Relaxed structures from a DFT study of a regular Al-O bond near the interface of Al2O3 on As-terminated In0.5Ga0.5As(001)

They can include metastable forms and reference structures, such as a clean host or a free molecule. Learned potentials proposed many of the starting structures, and made any amorphous part.

A reaction's end (Al58As56Ga24H7In24NO81), relaxed in r2SCAN:
251
Lattice="11.849 0 0 0 11.7451 0 -0.5169 -0.4714 31.2563" pbc="T T T"
As 0.908 0.731 0.206
As 7.941 2.091 0.202
As 4.126 4.71 0.187
As 8.089 7.728 0.241
As 10.617 4.823 0.386
H 5.232 5.733 0.398
As 0.64 6.49 0.484
As 3.458 9.356 0.621
As 9.575 9.687 0.622
In 11.776 2.747 1.546
In 5.774 8.712 1.543
Ga 2.628 11.464 1.588
Ga 8.503 0.001 1.713
In 5.704 2.929 1.653
Ga 8.977 5.924 1.844
Ga 2.598 5.704 1.88
In 11.663 8.596 1.872
As 4.086 1.295 2.989
As 10.057 1.375 3.088
As 7.359 4.401 3.094
As 4.158 7.179 3.161
As 7.234 10.168 3.188
As 1.395 4.102 3.276
As 1.369 10.121 3.282
As 10.106 7.27 3.499
Ga 8.659 2.813 4.555
In 5.627 11.647 4.619
In 11.556 11.601 4.644
Ga 2.821 2.706 4.652
In 5.682 5.699 4.668
Ga 2.778 8.622 4.653
Ga 8.621 8.736 4.748
In 11.689 5.623 4.755
As 1.392 1.273 6.101
As 7.293 1.343 6.058
As 4.138 4.183 6.141
As 9.992 4.206 6.137
As 1.425 7.165 6.143
As 7.253 7.206 6.138
As 4.097 10.132 6.12
As 10.01 10.162 6.18
Ga 8.638 -0.111 7.576
In 5.731 2.748 7.622
In 11.642 2.748 7.572
Ga 2.759 5.675 7.574
Ga 8.636 5.725 7.575
In 11.632 8.633 7.589
In 5.682 8.675 7.622
Ga 2.724 11.56 7.597
As 10.028 1.302 9.044
As 1.373 4.241 9.039
As 4.095 7.145 9.042
As 4.105 1.278 9.068
As 7.293 4.263 9.075
As 10.005 7.177 9.052
As 1.37 10.101 9.075
As 7.301 10.155 9.055
Ga 2.736 2.771 10.496
Ga 8.684 2.783 10.492
In 11.581 5.672 10.508
Ga 2.726 8.584 10.507
Ga 8.652 8.674 10.522
In 11.613 11.579 10.529
In 5.72 -0.157 10.563
In 5.658 5.701 10.553
As 4.141 10.024 11.936
As 1.344 1.356 11.964
As 7.33 1.365 11.992
As 4.084 4.193 12.028
As 10.029 4.18 12.011
As 1.323 7.13 11.969
As 7.265 7.193 11.976
As 10.03 10.123 12.015
Ga 2.763 -0.188 13.254
Ga 2.622 5.618 13.439
Ga 8.602 5.665 13.375
Ga 8.711 -0.072 13.457
In 5.757 2.797 13.528
In 5.708 8.626 13.538
In 11.612 8.608 13.471
In -0.222 2.765 13.566
As 1.396 10.213 14.747
As 4.117 1.188 14.761
As 9.924 7.086 14.835
As 3.951 7.107 14.853
As 7.343 10.235 14.882
As 7.279 4.361 15.031
As 10.051 1.321 15.097
As 1.335 4.215 15.111
Ga 2.799 8.821 16.219
Ga 2.74 2.474 16.346
Ga 8.746 8.745 16.251
In 5.574 -0.245 16.4
In -0.098 -0.197 16.492
Ga 8.666 2.892 16.496
In 5.445 5.705 16.457
In 11.426 5.7 16.478
As 0.682 7.944 17.42
As 6.562 7.873 17.582
As 2.081 0.544 17.74
As 4.464 3.552 17.698
H 8.363 0.298 17.782
As 7.254 1.332 17.807
As 4.588 9.528 17.842
As 10.612 9.515 17.768
As 9.841 4.447 18.203
H 1.015 7.745 18.89
H 6.364 4.667 18.981
H 9.782 7.857 19.268
Al 2.89 3.959 19.388
O 1.281 4.676 19.724
O 6.624 5.318 19.658
O 9.582 -0.25 19.755
Al -0.275 3.723 19.831
O -0.051 1.945 19.933
H 10.852 6.836 19.861
Al 1.537 1.063 20.03
Al 8.491 5.831 20.031
Al 6.511 8.063 20.013
N 9.923 7.204 20.053
O 6.855 9.756 20.174
O 4.503 0.391 20.294
Al 7.424 1.766 20.253
Al 10.366 1.052 20.512
O 9.103 2.331 20.529
O 2.687 2.488 20.511
O 3.681 5.135 20.537
Al 8.323 10.691 20.569
O 6.019 2.78 20.719
Al 5.624 10.949 20.747
Al 4.41 1.997 20.764
Al 5.31 5.754 20.87
O 5.066 7.527 20.915
Al 2.016 5.826 21.027
O 7.58 7.11 21.043
O 7.148 0.208 21.078
O 1.207 -0.091 21.282
O 2.501 7.5 21.39
O 11.088 3.862 21.572
O 8.66 4.933 21.566
O 0.294 6.413 21.65
Al 10.028 8.193 21.673
O 9.167 9.789 21.836
O -0.213 8.976 21.892
Al 9.273 3.356 22.011
Al 3.919 8.409 22.021
O 4.709 10.072 22.041
O 10.501 0.738 22.284
Al 6.117 3.379 22.448
O 6.094 5.173 22.368
Al 1.061 7.85 22.434
Al 0.753 10.443 22.39
O 4.306 2.68 22.484
O 1.888 4.769 22.504
O 7.733 2.567 22.62
Al 0.084 4.992 22.635
Al 7.815 6.141 22.656
Al 2.657 3.258 22.858
O 9.41 7.152 22.976
O 2.063 9.39 22.993
Al 9.768 10.774 23.21
Al 11.349 1.87 23.364
O 1.199 2.415 23.365
Al 4.776 10.995 23.614
O 5.862 0.77 23.716
O 10.041 3.039 23.669
O 4.068 7.738 23.701
O -0.385 10.756 23.817
Al 7.477 1.435 23.945
O 8.477 -0.021 23.953
O 3.515 0.53 24.134
O 7.083 7.202 24.104
O 1.199 7.358 24.139
O 6.037 3.201 24.277
O 8.249 4.97 24.295
O 11.408 5.188 24.329
Al 4.616 1.965 24.425
O 6.136 10.044 24.379
O 9.097 9.421 24.508
O 3.194 3.342 24.643
Al 8.837 7.679 24.568
Al 2.598 8.572 24.601
Al 5.413 7.248 24.728
Al 9.855 4.385 24.863
O 3.77 9.984 24.876
Al 6.666 4.665 25.033
Al 7.743 10.42 24.951
O -0.134 1.443 25.073
O 5.123 5.548 25.241
Al 1.463 2.408 25.256
Al 0.789 6.083 25.335
Al -0.147 -0.275 25.412
Al 3.014 -0.279 25.69
O 7.902 1.674 25.73
Al 3.623 4.669 25.807
O 2.46 5.92 25.934
O 1.35 10.751 25.932
O 9.558 6.953 25.95
Al 5.338 9.877 26.006
O 4.932 1.982 26.243
O 2.431 1.321 26.292
O 0.947 3.718 26.263
O 5.338 8.114 26.29
O 9.815 3.505 26.401
O 2.247 8.455 26.351
O 10.271 0.003 26.461
Al 9.552 1.687 26.518
O 7.134 10.263 26.591
Al 6.565 2.346 26.699
O 6.808 4.111 26.69
O 0.285 6.719 26.92
O 4.424 11.144 26.879
Al 10.565 7.555 27.238
O 11.14 9.25 27.267
O 3.52 3.88 27.436
Al 1.129 9.563 27.352
Al 3.502 2.061 27.526
Al 2.133 6.988 27.487
Al 1.089 3.675 27.996
Al 5.203 7.629 28.019
Al 10.61 10.826 27.984
Al 9.679 3.72 28.245
O 3.832 6.536 28.235
O 9.39 1.936 28.3
Al 6.751 4.855 28.29
Al 7.691 10.025 28.264
O 6.904 2.031 28.369
O 6.586 6.59 28.389
O 8.405 8.469 28.365
O 0.454 11.149 28.355
O 1.851 2.153 28.622
Al 4.749 11.241 28.643
O 11.331 4.117 28.675
O 8.452 4.914 28.727
O 1.677 5.307 28.702
O 1.756 8.453 28.676
O 9.048 11.118 28.735
O 10.321 6.764 28.83
O 4.699 9.166 28.76
O 4.453 1.358 28.89
Al 3.627 4.901 28.967
O 6.541 11.184 28.999
Al 8.423 6.857 29.078
Al 8.012 0.829 29.161
O 5.434 4.111 29.188
O 2.968 11.05 29.17
Al 1.544 0.473 29.339
Al -0.104 5.748 29.333
Al 3.059 9.285 29.574
Al 5.691 2.369 29.66
H 9.496 9.408 30.452

A reaction's end (Al58As56Ga24H7In24NO81), relaxed in r2SCAN:
251
Lattice="11.849 0 0 0 11.7451 0 -0.5169 -0.4714 31.2563" pbc="T T T"
As 0.923 0.723 0.212
As 7.988 2.095 0.23
As 4.155 4.71 0.208
As 8.105 7.724 0.252
As 10.617 4.804 0.398
H 5.259 5.729 0.442
As 0.639 6.473 0.497
As 3.47 9.347 0.641
As 9.587 9.68 0.647
In 11.781 2.732 1.559
In 5.782 8.703 1.565
Ga 2.634 11.452 1.605
Ga 8.516 -0.007 1.731
In 5.718 2.914 1.668
Ga 2.602 5.695 1.888
Ga 8.983 5.911 1.856
In 11.669 8.577 1.892
As 4.088 1.285 3
As 10.065 1.364 3.108
As 7.363 4.391 3.109
As 4.157 7.168 3.175
As 7.239 10.163 3.203
As 1.397 4.092 3.284
As 1.371 10.108 3.295
As 10.104 7.257 3.515
Ga 8.657 2.801 4.57
In 5.62 11.632 4.632
Ga 2.816 2.693 4.661
In 5.674 5.681 4.679
Ga 2.773 8.608 4.667
In 11.553 11.582 4.659
In 11.684 5.605 4.766
Ga 8.616 8.722 4.76
As 1.383 1.261 6.109
As 7.283 1.332 6.068
As 4.126 4.17 6.15
As 7.24 7.195 6.144
As 4.085 10.12 6.133
As 9.983 4.195 6.151
As 1.413 7.153 6.153
As 9.998 10.15 6.191
In 5.713 2.733 7.629
In 11.625 2.728 7.583
Ga 2.743 5.659 7.582
Ga 8.617 5.713 7.583
In 11.614 8.616 7.598
In 5.666 8.657 7.632
Ga 2.707 11.546 7.608
Ga 8.621 11.621 7.585
As 1.352 4.226 9.044
As 4.075 7.128 9.049
As 4.081 1.269 9.075
As 10.005 1.287 9.054
As 7.269 4.252 9.08
As 9.976 7.171 9.059
As 1.345 10.088 9.082
As 7.279 10.144 9.061
Ga 2.707 2.755 10.506
Ga 8.65 2.766 10.495
In 11.545 5.652 10.501
Ga 2.696 8.563 10.506
Ga 8.624 8.669 10.535
In 11.583 11.559 10.542
In 5.635 5.686 10.564
In 5.69 11.574 10.565
As 4.107 10.01 11.927
As 1.311 1.342 11.972
As 7.297 1.347 11.999
As 4.056 4.179 12.035
As 9.988 4.169 12.005
As 1.278 7.113 11.956
As 7.235 7.185 11.986
As 9.993 10.118 12.036
Ga 2.723 11.526 13.253
Ga 2.571 5.6 13.425
Ga 8.578 5.659 13.379
Ga 8.67 -0.075 13.487
In 5.717 2.766 13.535
In 5.676 8.63 13.537
In 11.575 8.585 13.474
In 11.573 2.751 13.558
As 1.333 10.207 14.747
As 4.076 1.15 14.76
As 3.858 7.151 14.81
As 9.898 7.064 14.851
As 7.314 10.213 14.909
As 7.233 4.362 15.025
As 10.011 1.332 15.126
As 1.28 4.194 15.091
Ga 2.613 2.389 16.307
In 5.311 5.683 16.342
Ga 8.726 8.717 16.281
Ga 2.711 8.829 16.251
In 5.524 11.467 16.416
Ga 8.599 2.904 16.511
In 11.443 5.723 16.495
In -0.206 11.465 16.521
As 6.474 7.83 17.542
As 0.631 7.951 17.482
As 4.304 3.552 17.578
As 2.015 0.461 17.714
H 8.342 0.3 17.762
As 7.222 1.32 17.826
As 4.531 9.498 17.863
As 10.535 9.471 17.854
As 9.889 4.507 18.256
H 6.567 5.666 18.763
H 0.95 7.706 18.94
H 5.798 4.235 19.008
Al 2.899 3.963 19.404
N 6.296 5.001 19.494
O 9.619 -0.203 19.746
O 1.302 4.68 19.769
O -0.012 1.96 19.933
Al -0.235 3.739 19.865
H 7.138 4.586 19.882
Al 1.566 1.055 20.004
Al 6.565 8.032 19.966
Al 9.098 6.062 20.137
O 10.107 7.418 20.162
O 6.938 9.712 20.182
O 4.587 0.343 20.311
Al 7.478 1.703 20.274
O 2.749 2.446 20.436
Al 10.41 1.077 20.529
O 9.131 2.341 20.553
O 3.671 5.132 20.574
Al 8.418 10.651 20.557
Al 4.431 1.937 20.803
O 6.06 2.701 20.762
O 7.594 6.899 20.83
Al 5.715 10.912 20.784
Al 5.267 5.785 20.936
O 5.14 7.558 20.971
O 7.234 0.156 21.114
Al 2.027 5.825 21.07
O 1.288 -0.057 21.307
O 2.571 7.488 21.431
O 8.793 4.949 21.546
O 11.158 3.838 21.619
Al 10.188 8.251 21.641
O 0.361 6.424 21.739
O 9.284 9.827 21.847
Al 9.333 3.355 22.041
O -0.086 9.026 21.95
Al 3.96 8.443 22.069
O 4.798 10.077 22.091
O 10.554 0.78 22.303
O 6.157 5.141 22.342
Al 0.874 10.476 22.427
O 4.318 2.671 22.499
Al 6.146 3.345 22.474
Al 1.144 7.865 22.474
O 1.925 4.743 22.551
Al 7.858 6.128 22.596
O 7.789 2.593 22.66
Al 0.128 4.99 22.681
O 9.418 7.199 22.905
Al 2.702 3.261 22.963
O 2.193 9.408 23.008
Al 9.855 10.803 23.219
Al 11.391 1.885 23.417
O 1.257 2.381 23.458
O 5.934 0.798 23.735
O 10.095 3.067 23.712
O 4.129 7.742 23.739
Al 4.862 11.009 23.652
O -0.293 10.817 23.833
O 8.566 -0.004 23.985
Al 7.56 1.44 23.971
O 7.125 7.215 24.054
O 3.594 0.532 24.181
O 1.264 7.414 24.189
O 6.061 3.225 24.296
O 8.295 4.99 24.295
O -0.384 5.213 24.373
O 6.227 10.076 24.418
Al 4.681 1.969 24.48
Al 8.888 7.688 24.521
O 9.179 9.429 24.513
Al 2.682 8.589 24.644
O 3.264 3.348 24.705
Al 5.485 7.266 24.749
Al 9.899 4.429 24.899
O 3.859 9.991 24.916
Al 6.721 4.674 25.048
Al 7.842 10.435 24.988
O -0.15 1.473 25.161
Al 1.493 2.4 25.334
O 5.185 5.57 25.269
Al 0.842 6.129 25.36
Al -0.095 -0.271 25.454
Al 3.088 -0.281 25.731
O 7.983 1.699 25.746
Al 3.687 4.688 25.85
O 9.62 6.965 25.913
O 1.415 10.752 25.948
O 2.506 5.924 25.963
Al 5.429 9.895 26.042
O 2.493 1.316 26.337
O 5.008 1.98 26.286
O 0.999 3.712 26.327
O 5.429 8.13 26.315
O 9.87 3.541 26.43
O 2.329 8.464 26.394
O 10.311 -0.025 26.49
Al 9.663 1.704 26.512
O 7.221 10.285 26.625
Al 6.646 2.351 26.727
O 6.866 4.119 26.706
O 0.334 6.74 26.948
O 4.498 11.15 26.918
Al 10.596 7.568 27.237
O 11.198 9.254 27.29
Al 1.188 9.564 27.378
O 3.587 3.889 27.472
Al 2.191 6.991 27.524
Al 3.57 2.07 27.565
Al 5.266 7.638 28.041
Al 10.671 10.825 28.017
Al 1.147 3.683 28.053
O 9.474 1.936 28.304
Al 9.74 3.727 28.27
Al 6.81 4.858 28.31
O 3.897 6.541 28.255
Al 7.762 10.034 28.3
O 6.983 2.044 28.398
O 6.645 6.593 28.406
O 8.467 8.47 28.371
O 0.52 11.156 28.366
O 1.919 2.162 28.666
O -0.462 4.128 28.719
O 8.507 4.918 28.748
O 1.733 5.33 28.727
O 1.807 8.456 28.709
Al 4.815 11.247 28.681
O 10.362 6.769 28.83
O 4.755 9.169 28.794
O 9.118 11.119 28.786
O 4.524 1.364 28.924
Al 3.697 4.91 29.001
O 6.607 11.188 29.03
Al 8.472 6.861 29.097
Al 8.096 0.843 29.186
O 5.499 4.117 29.221
O 3.031 11.059 29.203
Al -0.053 5.774 29.338
Al 1.601 0.477 29.369
Al 3.114 9.29 29.601
Al 5.764 2.375 29.688
H 9.513 9.407 30.481

A reaction's end (Al58As56Ga24H7In24NO81), relaxed in r2SCAN:
251
Lattice="11.849 0 0 0 11.7451 0 -0.5169 -0.4714 31.2563" pbc="T T T"
As 7.963 2.097 0.239
As 4.147 4.714 0.218
As 0.922 0.729 0.252
As 8.128 7.742 0.281
As 10.666 4.849 0.411
H 5.255 5.74 0.401
As 0.687 6.516 0.503
As 9.621 9.701 0.641
As 3.486 9.365 0.668
In 11.819 2.769 1.566
In 5.817 8.728 1.562
Ga 2.666 11.481 1.618
Ga 8.548 0.017 1.732
In 5.743 2.946 1.682
Ga 2.64 5.725 1.907
Ga 9.026 5.942 1.873
In 11.713 8.619 1.891
As 4.137 1.308 3.008
As 10.107 1.391 3.103
As 7.413 4.415 3.11
As 4.214 7.191 3.178
As 7.289 10.181 3.202
As 1.446 4.116 3.295
As 1.42 10.134 3.309
As 10.167 7.287 3.518
Ga 8.718 2.83 4.568
In 5.693 11.669 4.63
Ga 2.884 2.725 4.664
In 5.747 5.72 4.681
Ga 2.842 8.639 4.666
In 11.614 11.626 4.657
In 11.755 5.645 4.771
Ga 8.686 8.758 4.758
As 1.464 1.288 6.106
As 7.362 1.359 6.069
As 4.211 4.198 6.148
As 10.06 4.222 6.142
As 7.326 7.224 6.141
As 4.17 10.146 6.122
As 1.499 7.18 6.155
As 10.08 10.179 6.189
Ga 8.716 -0.089 7.581
In 5.808 2.771 7.63
In 11.72 2.77 7.569
Ga 2.843 5.694 7.58
Ga 8.715 5.749 7.572
In 5.762 8.696 7.619
In 11.714 8.657 7.594
Ga 2.806 11.578 7.595
As 10.116 1.322 9.04
As 1.462 4.251 9.032
As 4.186 7.165 9.04
As 10.09 7.193 9.047
As 4.189 1.289 9.065
As 7.379 4.29 9.07
As 1.465 10.117 9.072
As 7.387 10.166 9.05
In -0.132 -0.14 10.516
Ga 2.825 2.782 10.489
Ga 8.779 2.816 10.475
In -0.172 5.69 10.489
Ga 2.827 8.606 10.505
Ga 8.749 8.698 10.515
In 5.809 -0.147 10.551
In 5.758 5.733 10.551
As 1.423 7.143 11.942
As 4.242 10.045 11.944
As 1.441 1.373 11.967
As 7.435 1.38 11.952
As 4.178 4.213 12
As 10.145 4.191 11.996
As 7.371 7.218 11.976
As 10.142 10.146 11.991
Ga 2.863 -0.167 13.261
Ga 8.744 5.701 13.346
Ga 8.84 -0.024 13.417
Ga 2.709 5.623 13.41
In -0.123 8.627 13.437
In 5.844 2.789 13.471
In 5.834 8.666 13.547
In -0.116 2.782 13.577
As 1.484 10.227 14.737
As 4.194 1.244 14.761
As 4.058 7.099 14.802
As 10.07 7.109 14.822
As 7.522 10.277 14.838
As 7.447 4.305 14.943
As 10.179 1.321 15.113
As 1.45 4.227 15.105
Ga 2.864 8.79 16.161
Ga 8.942 8.788 16.245
In 5.785 -0.122 16.297
In 5.632 5.639 16.276
Ga 2.851 2.517 16.407
In -0.014 -0.249 16.541
Ga 8.786 2.895 16.5
In -0.266 5.74 16.469
As 6.812 7.88 17.319
As 0.816 7.949 17.456
As 4.76 9.592 17.586
As 4.551 3.612 17.748
H 8.454 0.343 17.794
As 2.16 0.563 17.754
As 7.352 1.385 17.825
As 10.74 9.48 17.883
As 10.014 4.478 18.203
H 4.376 6.503 18.267
H 6.701 5.796 18.801
H 1.175 7.694 18.907
N 4.539 6.896 19.185
Al 2.983 3.948 19.491
H 3.638 7.265 19.479
Al 5.859 8.269 19.515
O 9.56 -0.291 19.746
O 6.908 5.661 19.745
O 1.373 4.656 19.811
Al -0.185 3.715 19.869
Al 1.548 1.027 20.046
O -0.038 1.923 19.959
Al 8.75 5.791 19.97
O 6.751 9.717 20.105
O 4.535 0.355 20.328
Al 7.435 1.741 20.294
O 9.28 7.387 20.279
Al 10.361 1.012 20.501
O 9.118 2.319 20.533
Al 8.289 10.584 20.5
O 2.709 2.435 20.558
O 6.026 2.756 20.734
Al 5.307 5.898 20.744
Al 4.431 1.953 20.82
O 3.735 4.971 20.813
Al 5.655 10.943 20.85
O 7.187 0.159 21.094
Al 2.088 5.777 21.16
O 1.167 -0.143 21.272
O 5.443 7.648 21.271
O 2.634 7.47 21.488
O 11.101 3.871 21.583
O 8.704 4.979 21.584
Al 9.927 8.194 21.647
O 0.356 6.408 21.662
O -0.266 8.921 21.895
O 9.109 9.804 21.86
Al 9.295 3.351 22.003
O 4.694 10.102 22.13
Al 4.079 8.373 22.171
O 10.49 0.712 22.278
O 6.194 5.215 22.293
Al 6.109 3.422 22.435
Al 1.079 7.855 22.447
Al 0.683 10.412 22.397
O 4.326 2.649 22.532
O 7.735 2.593 22.62
O 1.856 4.746 22.63
Al 0.072 5.008 22.661
Al 2.663 3.23 22.866
Al 7.854 5.932 22.879
O 9.224 7.176 22.989
O 1.988 9.399 23.054
Al 9.715 10.803 23.201
Al 11.367 1.822 23.361
O 1.22 2.348 23.364
O 10.064 3.005 23.664
Al 4.763 11.013 23.687
O 5.867 0.778 23.763
O 4.045 7.732 23.838
O 11.404 10.735 23.83
O 8.465 0.018 23.994
Al 7.468 1.48 23.971
O 3.516 0.537 24.194
O 1.179 7.349 24.163
O 6.043 3.23 24.282
O 7.043 7.05 24.279
O 8.265 4.866 24.352
O 11.372 5.196 24.353
O 6.118 10.047 24.439
Al 4.618 1.98 24.45
O 9.036 9.439 24.537
Al 8.769 7.713 24.627
Al 2.548 8.589 24.647
O 3.181 3.314 24.672
Al 9.89 4.305 24.894
Al 5.366 7.201 24.858
O 3.746 9.986 24.931
Al 7.719 10.47 24.999
O -0.129 1.409 25.076
Al 6.645 4.67 25.11
Al 1.463 2.373 25.265
O 5.073 5.501 25.33
Al -0.178 -0.304 25.423
Al 0.768 6.089 25.359
Al 2.995 -0.284 25.738
O 7.883 1.684 25.77
Al 3.564 4.633 25.852
O 2.429 5.909 25.98
O 9.53 6.981 25.98
O 1.323 10.739 25.962
Al 5.321 9.873 26.062
O 2.415 1.307 26.342
O 4.923 2.003 26.277
O 0.939 3.689 26.271
O 9.825 3.466 26.44
O 5.33 8.116 26.38
O 2.216 8.447 26.397
O 10.257 -0.003 26.496
Al 9.525 1.664 26.57
O 7.119 10.287 26.642
O 6.819 4.104 26.748
Al 6.552 2.34 26.753
O 0.257 6.709 26.95
O 4.411 11.145 26.931
Al 10.544 7.553 27.27
O 11.12 9.246 27.305
Al 1.107 9.559 27.395
O 3.474 3.862 27.487
Al 2.11 6.976 27.529
Al 3.487 2.045 27.571
Al 1.086 3.665 28.009
Al 10.596 10.821 28.02
Al 5.19 7.624 28.101
O 9.371 1.924 28.348
Al 9.673 3.705 28.286
Al 6.746 4.847 28.348
O 3.816 6.532 28.286
Al 7.676 10.021 28.309
O 6.888 2.013 28.417
O 8.382 8.463 28.401
O 0.437 11.141 28.397
O 6.573 6.58 28.462
O 1.832 2.144 28.661
O 11.326 4.107 28.692
O 1.659 5.305 28.727
O 1.734 8.446 28.722
Al 4.734 11.229 28.696
O 8.449 4.902 28.772
O 4.681 9.167 28.824
O 9.036 11.112 28.774
O 4.439 1.347 28.936
O 10.308 6.76 28.864
Al 3.607 4.894 29.007
Al 8.419 6.855 29.124
O 6.528 11.173 29.059
Al 7.999 0.817 29.212
O 5.418 4.094 29.216
O 2.948 11.044 29.209
Al 1.527 0.469 29.375
Al -0.118 5.736 29.361
Al 3.034 9.281 29.619
Al 5.676 2.359 29.706
H 9.542 9.403 30.469
